Computed values

formula & case & functional & remark & threshold recoil energy (at which the Hf leaves as HfCl4) [eV] \\
\hline
amorphous HfO$_{2}$ after 5.0 per nm² O-to-2 Cl replacements on the bare surface & recoil ejection of HfCl3 from the surface, kick away from the surface along its normal, on HfCl$_{3}$ as a whole, 1 Hf-O and 2 Hf-Cl anchoring bonds, Hf 1.94 Å below the topmost atom, 1.19 nm² cell, 0 K & r²SCAN molecular dynamics & not checked against measurements; may be off, as the trajectory didn't conserve energy well; a learned potential made the glass; the threshold for a recoil of one of its atoms alone could be quite different & 2.36 \\